monoclinic RhSi (space group P21/c, monoclinic), (001) in-plane biaxial strain of -2.25%; PET-OMAD-S (machine-learned potential); elastic strain energy 14.55 meV/atom; direction-averaged in-plane stress σip (positive for tension) -8.153 GPa
Cu6SnGe (space group Pmm2), +2% uniaxial strain along [001]; SevenNet-0 (machine-learned potential); elastic strain energy 0.718 meV/atom; σ_uniaxial (tensile > 0) 0.831 GPa